Q: What does HSE06 give for ordered CuInSe1.75S0.25 (No. 44) (ε_[010] = -2.4%, uniaxial)?
A: The calculated direct band gap is 0.733 eV.

Q: What does r2SCAN+rVV10 give for PtSe5SF2 (No. 1) (constrained to the NiSe5SF2 lattice)?
A: The calculated direct band gap is 1.375 eV.

Task: estimate the HSE06+D3 result for SnF4 (C2/c).
Answer: calculated direct band gap 5.472 eV

Task: estimate the HSE06 result for PbCdSTe (No. 160) (+3% biaxial strain parallel to (0001)).
Answer: calculated direct band gap 1.072 eV, ΔE vs. the undeformed cell 12.11 meV/atom and direction-averaged in-plane stress σip (positive for tension) 2.365 GPa

Task: estimate the HISS result for La2WO6 (No. 31) (-2.25% (001) biaxial strain, out-of-plane dimension fixed).
Answer: calculated direct band gap 5.147 eV

Task: estimate the HSE06 result for RbInI4O12 (No. 5).
Answer: calculated direct band gap 4.586 eV

Task: estimate the HSE06+D3(BJ) result for CdSn3O4 (No. 107).
Answer: calculated direct band gap 1.839 eV and orientationally averaged effective hole mass (harmonic average) 0.632 m_0

Task: estimate the HSE06 result for BaZrTiO5 (No. 15).
Answer: calculated direct band gap 5.202 eV and median photon energy hν for optical transitions 9.559 eV